Crystal	Symmetry	Case	Functional	Remark	Hole mass (harmonic mean over directions) [m_e]
SnCSi2O8	C2	-1.5% biaxial strain in the (001) plane	PBE	doubtful	3.567
rhombohedral HfSnO₄	R3̄m	-	PBEsol	-	1.106
HfPtS2Se2	P2/m	-	rev-vdW-DF2	-	0.497
trigonal W₄S₇Se	P3m1	biaxially strained by +1% in the (0001) plane	GLLB-SC	-	0.786